DFT results

formula  system  method  remark  result
amorphous Si78Ca22 oxynitride with 70% N  -  r²SCAN+rVV10  a learned potential made the glass  mass density 2.892 g cm⁻³; elastic modulus 157.622 GPa; mean cation coordination number 4.496; average bond distance 1.955 angstrom; per-atom formation energy -1.732 eV atom⁻¹
glassy bismuth aluminum silicon oxide (Al/(Bi+Al+Si) = 0.21, Si/(Bi+Al+Si) = 0.1)  -  r²SCAN+rVV10  a learned potential made the glass; this method failed its lab check; its conductivities tend to be low  thermal conductivity (Allen-Feldman, 100 K) 0.276 W/m-K; thermal conductivity (Allen-Feldman, 150 K) 0.366 W/m-K; thermal conductivity (Allen-Feldman, 200 K) 0.429 W/m-K; thermal conductivity (Allen-Feldman, 250 K) 0.473 W/m-K; thermal conductivity (Allen-Feldman, 400 K) 0.540 W/m-K; thermal conductivity (Allen-Feldman, 500 K) 0.561 W/m-K
glassy Se-Ge-Te (24 at.% Ge and 11 at.% Te, balance Se)  -  r²SCAN+rVV10  a learned potential made the glass  optical relative permittivity ε_opt 7.18; ε(0) 12.4
glassy titanium silicon oxide (Ti₀.₇₂Si₀.₂₈O₂)  -  r²SCAN+rVV10  a learned potential made the glass; this method failed its lab check; its conductivities tend to be low  κAF(300 K) 1.03 W/m-K; thermal diffusivity D at T = 300 K 0.448 mm²/s
glassy SiCaON (25.2 at.% Si, 15.5 at.% Ca, 46.3 at.% O and 13.1 at.% N)  -  r²SCAN with HSE06's shift  a learned potential made the glass  calculated Tauc optical gap 5.482 eV; index of refraction at 633 nm 1.692
amorphous Hf67Al33 oxide  -  r²SCAN+rVV10  a learned potential made the glass; this method failed its lab check; its conductivities tend to be low  κAF(300 K) 0.849 W/m-K; thermal diffusivity D at T = 300 K 0.335 mm²/s
amorphous La2Si2O7  interstitial O, mean over sites  DFT-HSE06  this method failed its lab check; a learned potential made the glass  (0/2−) charge transition level above the VBM 2.15 eV; (0/2−) charge transition level below the CBM 3.69 eV
amorphous Ta2O5  Cd on Ta's site, mean over sites  DFT-HSE06  this method missed its lab check; a learned potential made the glass  Et − EV, vertical transition -2 → -3 3.41 eV; energy separation from the vertical -2 → -3 level up to the conduction band edge 1.48 eV